DFT results

O-vacancy defect near the interface of an amorphous La2O3 film on amorphous HfO2, interface 2, depth 5.2 Å into a-HfO2, 3 hafnium neighbors | r2SCAN (remark: one site in one model; the glass itself may hold the carrier; the same calculation in HSE06 missed its lab check) | transition level above valence band of amorphous La2O3 (-1/-2): 3.60 eV
O-vacancy defect near the interface of an amorphous La2O3 film on amorphous SiO2, interface 1, depth 1.6 Å into a-SiO2, 2 silicon neighbors | TASK (remark: one site in one model; the defect moves or rebonds away from this site; not converged with the cell's size; the same calculation in HSE06 missed its lab check) | transition level above valence band of amorphous La2O3 (+2/0): 2.40 eV